Simulation summary

zinc-blende GaSb [F-43m], Sn on Sb's site, charge -1 | PBEsol | Sn–Ga interatomic distance (4 closest Ga neighbours): 2.59 Å